First-principles data

Q: What does HSE06 hybrid DFT give for N_O defect near the interface between amorphous Al₂O₃ and the amorphous In₃GaZn₂O₈ beneath it (depth in a-In₃GaZn₂O₈ = 6.9 Å, relative to interface 1) (remark: one site in one model; the glass itself may hold the carrier; includes a wider rearrangement of the stack; this method missed its lab check)?
A: The Et − Ev (+5/+3), a-In₃GaZn₂O₈ is 1.61 eV and the Et − Ev (+3/-1), a-In₃GaZn₂O₈ is 1.74 eV.

Q: What does r2SCAN+rVV10 give for graphite(0001) with adsorbed CH₄ (molecular adsorbate, areal density 0.77 nm⁻²)?
A: The surface distortion energy is 0.00 eV, the molecular deformation energy on adsorption is 0.00 eV, the adsorbate-surface interaction energy E_int at the adsorbed geometry is -0.15 eV, the non-local dispersion part of the adsorption energy is -0.11 eV, the ΔZPE of adsorption is 0.02 eV and the maximum adsorbate vibrational wavenumber (harmonic approximation) is 3146 cm^-1.

Task: estimate the HSE06 ΔSCF on r2SCAN geometries result for F on O's site next to a vacancy of Zr in ZrSiO4 [I41/amd] (charge -1, atom: O with 1 O at 1.49 Å and 1 Si at 1.70 Å, 1.9 Å from the defect) (remark: such values missed their lab check).
Answer: O 1s core-level binding energy shift from the defect-free crystal 1.97 eV

Task: estimate the r2SCAN meta-GGA result for an O atom (bonded to 3 In and 1 Ga; to 2 In and 1 Ga without the defect; 3.84 Å from the defect) at interstitial H (charge -1; as a hydroxyl; nearest metals In at 2.4 Å, Ga at 2.6 Å, In at 2.8 Å, Ga at 3.1 Å and Ga at 3.3 Å) in amorphous oxide of In and Ga in the atomic ratio 1:1 (remark: not checked against measurements; a learned potential made the glass; metals trap two of the electrons, and in HSE06 such forms are almost never as stable as charge +1; without the cell's charged background, about 0.2 eV higher per unit of positive charge; with the core hole its sign may differ).
Answer: initial-state contribution to the O 1s binding energy shift from the average over O atoms in the defect-free film 0.21 eV and initial-state chemical shift of the O 1s XPS binding energy from the same atom's defect-free value 0.00 eV

Q: What does binary-encounter-Bethe (BEB) theory on G0W0 levels//ωB97X-D3(BJ) give for gaseous Au(OH) (name: hydroxogold) (remark: not checked against measurements)?
A: The total electron-impact ionization cross section Q_ion(70 eV) is 9.06 Å², the total electron-impact ionization cross section Q_ion(100 eV) is 9.01 Å², the total electron-impact ionization cross section Q_ion(200 eV) is 7.49 Å², the total electron-impact ionization cross section Q_ion(500 eV) is 4.59 Å² and the total electron-impact ionization cross section Q_ion(1000 eV) is 2.84 Å².

Q: What does HSE06 hybrid DFT give for Zn_Hf defect near the interface between amorphous HfO₂ and the amorphous InGaZnO₄ beneath it (8-coordinated site (all O) in amorphous HfO₂, 0.5 Å away from interface 2) (remark: one site in one model; this method missed its lab check)?
A: The isotropic part of the 17O hyperfine tensor at the atom with the largest spin, charge state -1 is -71.0 MHz.

Q: What does r2SCAN meta-GGA give for ZrO₂ with the monoclinic P21/c structure and dual cation substitution by La (12.5%) and Mo (6.25%) (fully relaxed, single Zr₂₆La₄Mo₂O₆₄ SQS) (remark: not checked against measurements; the monoclinic phase is strongly distorted)?
A: The shortest lattice parameter of the pseudocubic cell is 5.191 Å, the intermediate edge length of the pseudocubic cell is 5.233 Å and the longest pseudocubic axis is 5.499 Å.

Task: estimate the HSE06 hybrid DFT result for a C vacancy near the SiO₂/4H-SiC interface on the polar faces (model 3) (3.8 Å from the SiO₂/4H-SiC(0001) interface (Si face, interface 1), on the SiC side, site bonded to 4 Si) (remark: one site in one model; this method missed its lab check).
Answer: Et − Ev (+1/0), a-SiO₂ 3.88 eV, EC − Et (+1/0, a-SiO₂) 3.59 eV, 0/-1 trap level above the valence band edge of 4H-SiC 2.68 eV, EC − ε(0/-1) of 4H-SiC 0.45 eV, Et − Ev (0/-1), a-SiO₂ 5.15 eV and EC − Et (0/-1, a-SiO₂) 2.32 eV

Q: What does PBEsol on HSE06 geometries give for a defect pair of substitutional chlorine on the oxygen site and substitutional fluorine on the oxygen site in m-ZrO₂ (charge -1, spin 1/2, on the O site with 3 Zr at a mean 2.09 Å and the O site with 3 Zr at a mean 2.09 Å, about C1 symmetry, nucleus: Zr with 7 O at 2.06 to 2.26 Å, 3.19 Å from the atom with the most spin) (remark: hardly checked against measurements for such a metal; this charge is never the stable one; much of the isotropic part may be the PAW potential's error; the isotropic part is numerically unsure by about 3 MHz; the orbital term is left out, and may be large; the isotropic part lacks core polarization)?
A: The ⁹¹Zr Fermi contact term A_iso is 18.2 MHz.

Q: What does PBEsol ΔSCF on r2SCAN+rVV10 geometries give for an O atom (bonded to H and C; donating an H bond to O) of intact adsorbed acetic acid on bare amorphous Al₂O₃ substrate (adsorbed at an areal density of 0.90/nm²) (remark: not checked against measurements; one small patch, and a learned potential made the glass; at best metastable, as a reacted form is lower)?
A: The O 1s core-level shift with respect to the O atom bound to H and C in gaseous AcOH is -0.21 eV.

Q: What does r2SCAN meta-GGA give for Hf_In defect near the interface between amorphous HfO₂ and the amorphous In₂O₃ beneath it (5-coordinated site (all O) in amorphous In₂O₃, 1.2 Å away from interface 1) (remark: one site in one model; shallow levels aren't counted)?
A: The charge state stable throughout the band gap of amorphous In₂O₃ is 1 e.

Task: estimate the HSE06-D3(BJ)//r2SCAN+rVV10 result for the reaction InCH3(g) + H* → InH(CH3)* (insertion in a surface bond) at a surface N atom on hydrogen-covered AlN(0001̄) (H on 75% of the outermost-layer atoms, 1.00 nm² cell) (remark: not checked against measurements).
Answer: energy of adsorption of the unreacted species (exothermic taken as negative) -1.34 eV and final-state energy referenced to the separated reactants -1.07 eV